GGA-PBEsol predicts that Mg4Au3Ga (R-3m) (remark: without LO-TO splitting) has a maximum zone-center phonon frequency (no LO-TO splitting) of 253 cm-1.
r²SCAN gives SrGaSiH (P3m1) (+1.2% (10-10) biaxial strain) (remark: without LO-TO splitting) a maximum zone-center phonon frequency (no LO-TO splitting) of 1152 cm-1.